First-principles data

HSE06 ΔSCF on r²SCAN geometries run on InGaZnO₄ (amorphous, low density, 4.75 g/cm³), Zn atom (with a share of the trapped electrons; neighbours O at 1.95, 2.04 and 2.04 Å; nearest metal Ga at 2.55 Å; 1.67 Å from the defect) at an O vacancy (charge 0; the missing O was bonded to 1 Ga and 2 Zn; nearest metals Ga at 1.5 Å, Zn at 1.7 Å, Zn at 2.8 Å, In at 3.1 Å and Ga at 3.6 Å) (remark: not checked against measurements; a learned potential made the glass) finished: core-level Zn 2p binding-energy shift (relative to its element's mean in the defect-free film) = 0.01 eV